{"compound": "Sr3TaAs3O", "space_group": "Pnma, orthorhombic", "method": "r2SCAN+rVV10 shifted to the HSE06 gap", "refractive index along the a axis at 589 nm": 2.78, "nb(589 nm)": 3.60, "RI at 589 nm (along c)": 3.68}
{"compound": "Fe2Ge3O8", "space_group": "C2/m, monoclinic", "method": "r2SCAN+U shifted to the HSE06 gap", "refractive index n for 589 nm light polarised nearly normal to the b–c plane": 1.94, "nb(589 nm)": 1.96, "refractive index at 589 nm at 5° to the c axis": 1.97}
{"compound": "ScPuBr5", "space_group": "P21/m", "method": "r2SCAN+rVV10 shifted to the HSE06 gap", "nb(589 nm)": 1.56, "refractive index at 589 nm at 44° to the c axis": 1.77, "refractive index at 589 nm in a direction 45° from the a axis": 2.17}
{"compound": "K4Pa3TaN8", "space_group": "R-3m, rhombohedral", "method": "r2SCAN shifted to the HSE06 gap", "refractive index at 589 nm (E ⊥ c)": 2.76, "RI at 589 nm (along c)": 2.21}
{"compound": "C16H16BrNO2", "space_group": "P-1, triclinic", "method": "r2SCAN+rVV10 shifted to the HSE06 gap", "refractive index at 589 nm at 31° to the c axis": 1.66, "refractive index at 589 nm in a direction 22° from the a axis": 1.83, "refractive index at 589 nm for light polarized at 29° to b": 1.91}
{"compound": "LiAgIn2S4", "space_group": "I-4", "method": "r2SCAN shifted to the HSE06 gap", "refractive index at 589 nm (E ⊥ c)": 2.47, "RI at 589 nm (along c)": 2.46}
{"compound": "Na2UGeO6", "space_group": "P4_2/m, tetragonal", "method": "r2SCAN shifted to the HSE06 gap", "refractive index at 589 nm (E ⊥ c)": 1.83, "RI at 589 nm (along c)": 1.77}
{"compound": "Ga2PoS4", "space_group": "I4/m", "method": "r2SCAN shifted to the HSE06 gap", "refractive index at 589 nm (E ⊥ c)": 2.95, "RI at 589 nm (along c)": 2.43}
{"compound": "Ag2CdF4", "space_group": "Cmmm, orthorhombic", "method": "r2SCAN shifted to the HSE06 gap", "refractive index along the a axis at 589 nm": 1.66, "nb(589 nm)": 1.65, "RI at 589 nm (along c)": 1.68}
{"compound": "CrVO3", "space_group": "P1, triclinic", "method": "r2SCAN+U shifted to the HSE06 gap", "refractive index at 589 nm at 43° to the c axis": 2.47, "refractive index at 589 nm in a direction 35° from the a axis": 2.50, "refractive index at 589 nm for light polarized at 45° to b": 2.52}
{"compound": "BaNi2Sn2O7", "space_group": "I4/mmm, tetragonal", "method": "r2SCAN+U shifted to the HSE06 gap", "refractive index at 589 nm (E ⊥ c)": 2.07, "RI at 589 nm (along c)": 2.06}
{"compound": "RbTl2PaTe4", "space_group": "P2/m, monoclinic", "method": "r2SCAN+rVV10 shifted to the HSE06 gap", "n (λ = 589 nm, E nearly ⊥ ab)": 3.11, "nb(589 nm)": 3.67, "refractive index at 589 nm in a direction 9° from the a axis": 4.14}
{"compound": "C15H8Cl5NO", "space_group": "P-1, triclinic", "method": "r2SCAN+rVV10 shifted to the HSE06 gap", "refractive index at 589 nm in a direction 30° from the a axis": 1.74, "refractive index at 589 nm for light polarized at 43° to b": 1.85, "refractive index at 589 nm at 45° to the c axis": 2.03}
{"compound": "Cr2TiO5", "space_group": "C2/c, monoclinic", "method": "r2SCAN+U shifted to the HSE06 gap", "refractive index at 589 nm at 12° to the c axis": 2.33, "nb(589 nm)": 2.45, "refractive index at 589 nm in a direction 34° from the a axis": 2.51}
{"compound": "K2Ag2TeO6", "space_group": "C2/m, monoclinic", "method": "r2SCAN shifted to the HSE06 gap", "refractive index at 589 nm at 11° to the c axis": 1.95, "refractive index at 589 nm in a direction 16° from the a axis": 2.82, "refractive index at 589 nm for light polarized at 9° to b": 8.48}
{"compound": "TlSiF5", "space_group": "Imm2", "method": "r2SCAN shifted to the HSE06 gap", "refractive index along the a axis at 589 nm": 1.49, "nb(589 nm)": 1.48, "RI at 589 nm (along c)": 1.49}
{"compound": "K2OsBr6", "space_group": "I4/mmm", "method": "r2SCAN+rVV10 shifted to the HSE06 gap", "refractive index at 589 nm (E ⊥ c)": 2.27, "RI at 589 nm (along c)": 2.57}
{"compound": "Nd3MoO7", "space_group": "P2_12_12_1, orthorhombic", "method": "r2SCAN+U shifted to the HSE06 gap", "refractive index along the a axis at 589 nm": 2.29, "nb(589 nm)": 2.30, "RI at 589 nm (along c)": 2.41}
{"compound": "AgSb5O13", "space_group": "Cmcm, orthorhombic", "method": "r2SCAN shifted to the HSE06 gap", "refractive index along the a axis at 589 nm": 1.96, "nb(589 nm)": 2.02, "RI at 589 nm (along c)": 2.02}
{"compound": "RbGdMo2O8", "space_group": "P-3m1, trigonal", "method": "r2SCAN shifted to the HSE06 gap", "refractive index at 589 nm (E ⊥ c)": 1.81, "RI at 589 nm (along c)": 1.85}
{"compound": "CaAl4Se7", "space_group": "Pmn2_1, orthorhombic", "method": "r2SCAN+rVV10 shifted to the HSE06 gap", "refractive index along the a axis at 589 nm": 2.42, "nb(589 nm)": 2.36, "RI at 589 nm (along c)": 2.38}
{"compound": "K3Fe2Cl9", "space_group": "P-3m1, trigonal", "method": "r2SCAN+U+rVV10 shifted to the HSE06 gap", "refractive index at 589 nm (E ⊥ c)": 2.04, "RI at 589 nm (along c)": 2.01}
{"compound": "KYP4O12", "space_group": "C2/c, monoclinic", "method": "r2SCAN shifted to the HSE06 gap", "nb(589 nm)": 1.61, "refractive index at 589 nm in a direction 8° from the a axis": 1.61, "n (λ = 589 nm, E nearly ⊥ ab)": 1.63}
{"compound": "KSeF6", "space_group": "R-3m, rhombohedral", "method": "r2SCAN shifted to the HSE06 gap", "refractive index at 589 nm (E ⊥ c)": 1.07, "RI at 589 nm (along c)": 0.42}
{"compound": "BaC2O4", "space_group": "P-1, triclinic", "method": "r2SCAN shifted to the HSE06 gap", "refractive index at 589 nm at 45° to the c axis": 1.51, "refractive index at 589 nm in a direction 40° from the a axis": 1.67, "refractive index at 589 nm for light polarized at 39° to b": 1.82}
{"compound": "K2Ag2PbF6", "space_group": "C2/m, monoclinic", "method": "r2SCAN shifted to the HSE06 gap", "nb(589 nm)": 1.66, "refractive index at 589 nm at 31° to the c axis": 1.68, "refractive index at 589 nm in a direction 57° from the a axis": 1.69}
{"compound": "Li8P2S", "space_group": "Immm", "method": "r2SCAN shifted to the HSE06 gap", "refractive index along the a axis at 589 nm": 2.53, "nb(589 nm)": 2.61, "RI at 589 nm (along c)": 2.58}
{"compound": "KSbTeO6", "space_group": "P312, trigonal", "method": "r2SCAN shifted to the HSE06 gap", "refractive index at 589 nm (E ⊥ c)": 1.77, "RI at 589 nm (along c)": 1.70}
{"compound": "V4O5F7", "space_group": "P1, triclinic", "method": "r2SCAN+U shifted to the HSE06 gap", "refractive index at 589 nm for light polarized at 47° to b": 1.73, "refractive index at 589 nm in a direction 26° from the a axis": 2.26, "refractive index at 589 nm at 28° to the c axis": 2.42}
{"compound": "CuUBr6", "space_group": "C2, monoclinic", "method": "r2SCAN+rVV10 shifted to the HSE06 gap", "RI at 589 nm (along c)": 2.30, "refractive index at 589 nm normal to the bc plane": 2.18, "nb(589 nm)": 2.39}
{"compound": "MnAl2I6Cl2", "space_group": "C2/m", "method": "r2SCAN+U+rVV10 shifted to the HSE06 gap", "refractive index at 589 nm at 22° to the c axis": 1.93, "nb(589 nm)": 2.02, "refractive index at 589 nm in a direction 15° from the a axis": 2.05}
{"compound": "InSnF5", "space_group": "Immm, orthorhombic", "method": "r2SCAN shifted to the HSE06 gap", "refractive index along the a axis at 589 nm": 1.65, "nb(589 nm)": 1.65, "RI at 589 nm (along c)": 1.68}